formula & case & functional & remark & core-level Co 2p3/2 binding energy (from the Fermi level, calibrated to one measured line) [eV] \\
\hline
pristine CoSi2(111) terminated by a complete Si–Co–Si triple layer & surface Co atom (bonded to 7 Si, and to C of the adsorbate; 0.2 Å below the adsorbate-free surface's top heavy atom; one of 2 alike) beside reacted Co2(CO)8 (split into 2 × C4CoO4 (on Co and Si)), adsorbate coverage of 0.91 per nm² & PBEsol ΔSCF on r²SCAN+rVV10 geometries & its lab check passed, but had no case like this; its calibration, in a metal, may not carry over; other products may be lower & 778.91 \\
bare Co(0001) & surface Co atom (bonded to 9 Co, and to 2 C of the adsorbate; 0.2 Å above the adsorbate-free surface's top heavy atom) beside reacted AlEt3 (split into C4H10Al (on Co) and C2H5 (on Co)), coverage 1.19 per nm² & r²SCAN ΔSCF on r²SCAN+rVV10 geometries & its lab check passed, but had no case like this; its calibration, in a metal, may not carry over; other products may be lower; about the mean of a spin-split line & 778.37 \\